[PBEsol] bcc elemental antimony: near-Fermi-level density of states (DOS, window half-width ≈ 0.2 eV) = 0.599 states/eV per atom, mean Fermi velocity ⟨vF⟩ = 14.60 10⁵ m/s, Hill shear modulus = 27.19 GPa, VRH Young's modulus = 72.32 GPa, Poisson's ratio νH in the Hill approximation = 0.330, longitudinal acoustic velocity (polycrystalline average) = 3.702 km s⁻¹ [expt.: Sb (R-3m): Young's modulus = 77.9 GPa (298 K), Poisson's ratio = 0.251, longitudinal speed of sound = 3.4 km/s (solid, probably near melting point); Sb (trigonal, R-3m): shear modulus = 20 GPa]
[r2SCAN+rVV10] SbNbP2I2 (P-6m2): near-Fermi-level density of states (DOS, window half-width ≈ 0.2 eV) = 0.601 states/eV per atom
[PBE] cadmium germanium nitride (P3m1): near-Fermi-level density of states (DOS, window half-width ≈ 0.2 eV) = 0.135 states/eV per atom
[LDA] N4Sc3Ti (Pm-3m) (remark: doubtful): near-Fermi-level density of states (DOS, window half-width ≈ 0.2 eV) = 0.160 states/eV per atom
[r²SCAN] ZnGeN2 (P-6m2), on the lattice of ZnSiN2: near-Fermi-level density of states (DOS, window half-width ≈ 0.2 eV) = 0.263 states/eV per atom, mean Fermi velocity ⟨vF⟩ = 4.404 10⁵ m/s
[AM05] NbSSe, sheet: near-Fermi-level density of states (DOS, window half-width ≈ 0.2 eV) = 0.918 states/eV per atom
[PBE] GeSi3Ti3W (Pm), -1.2% (001) biaxial strain: near-Fermi-level density of states (DOS, window half-width ≈ 0.2 eV) = 0.486 states/eV per atom, E(ε) − E(0) = 3.078 meV per atom, average of the two in-plane principal stresses (tension taken as positive) = -2.754 GPa
[PBE] Cu3Au-type Pt3Zn, same cell size and shape as MnPt3: near-Fermi-level density of states (DOS, window half-width ≈ 0.2 eV) = 0.854 states/eV per atom, mean Fermi velocity ⟨vF⟩ = 4.475 10⁵ m/s
[LDA (VWN)] MoSSe, sheet (remark: doubtful): near-Fermi-level density of states (DOS, window half-width ≈ 0.2 eV) = 0.463 states/eV per atom
[LDA] HfSi2Zr (P2_1/m), +0.5% (001) biaxial strain: near-Fermi-level density of states (DOS, window half-width ≈ 0.2 eV) = 0.246 states/eV per atom
[vdW-DF-cx] Si6TaTiV (P2), uniaxial strain ∥ [010]: +3%, transverse dimensions constant: near-Fermi-level density of states (DOS, window half-width ≈ 0.2 eV) = 0.322 states/eV per atom
[PBE] D022 Pt3V, uniaxial strain ∥ [110]: -3%, transverse dimensions constant: near-Fermi-level density of states (DOS, window half-width ≈ 0.2 eV) = 0.882 states/eV per atom, mean Fermi velocity ⟨vF⟩ = 3.298 10⁵ m/s, spin polarization near EF = 25.67 %, maximum atom-resolved spin moment = 0.522 Bohr magnetons [expt.: unstrained Pt3V (phase not stated): ordered moment = 1 μB (for V, 1.7 K, atomically ordered)]